Computed values

Task: estimate the DFT (PBEsol) result for a neutral missing Pt atom (VPt) (site 1 of 3) in Ag1 Pt5 Zn6 (Cmmm) (36-atom cell).
Answer: average DOS within approximately ±0.4 eV of the Fermi level 0.241 states/eV per atom

Task: estimate the DFT (r2SCAN) result for Rh substituting for Cu in chalcopyrite CuGaS2 (I-42d) (1 in 8).
Answer: unit cell dimension a 5.350 angstrom, lattice constant c 10.47 angstrom, average distance from the dopant site to its 4 nearest neighbors 2.350 angstrom and volumetric strain based on volume per atom 0.795 %